Computed values

We ran RPBE//r2SCAN+rVV10 on the etch step (*N)2(*NH)Si(OH) + H2O(g) → (*N)(*NH)Si(OH)2 + *NH (H2O breaking the Si-N back bond (to *N), with a neighbouring group of the surface as the proton's relay) on amorphous Si3N4 substrate covered with NH2 at 4.3 per nm² and NH at 4.3 per nm² (attack on the 1.86 Å bond of the Si with pre-reaction bonds to O (1.64 Å) and N (1.71, 1.79, 1.86 Å), in a cell of 1.16 nm²) (remark: r2SCAN+rVV10 missed its lab check on barriers; a higher saddle may lie on the way; a lower path may exist; its edge-sharing tetrahedra may be unusually reactive; one patch of a glass that a learned potential made; one site of one small amorphous model; the surface is metastable, as it has a lower form) and found that its activation energy Ea with respect to the adsorbed reactant state is 1.70 eV, its barrier height relative to the separated reactants is 1.47 eV and its ΔE‡_rev is 2.79 eV.

We ran rev-vdW-DF2//r2SCAN+rVV10 on the reaction SiH3* → SiH2* + H* (decomposition of an adsorbed fragment; the group's H moves to a surface C atom that is bonded to its site) at the two atoms of one dimer (C-SiH3 and bare C) on diamond(001)-2×1 with the rest of the surface covered by H (cell cross-section 1.01 nm² parallel to the surface) (remark: r2SCAN+rVV10 missed its lab check on barriers) and found that its barrier height is 0.82 eV and its backward reaction barrier is 1.45 eV.

We ran ωB97M-V//r2SCAN+rVV10 on the ligand transfer F* + Al(C2H5)3 → C2H5* + AlF(C2H5)2, which hands C2H5 to a top Si atom (originally bonded to 3 O and 1 F) on α-cristobalite SiO2(101) with an F coverage of 4.9 nm⁻² (simulation cell with a 1.63 nm² cross-section parallel to the surface) (remark: r2SCAN+rVV10 missed its lab check on barriers; a higher saddle may lie on the way) and found that its energy barrier from the adsorbed state is 0.77 eV, its TS energy relative to separated reactants is 0.07 eV, its transition-state energy relative to the adsorbed products is 1.53 eV and its highest overall barrier between any state and a later state, with the desorption step counted is 0.77 eV.

We ran r2SCAN+rVV10 on the etch step O3(g) → O (on 1 Ti) + O2 (on 2 Ti) (O3 breaking its O-O bond) on clean (100) surface of TiN (simulation cell with a 1.16 nm² cross-section parallel to the surface) (remark: not checked against measurements) and found that its energy barrier from the adsorbed state is 0.06 eV, its TS energy relative to separated reactants is -4.91 eV and its backward reaction barrier is 3.11 eV.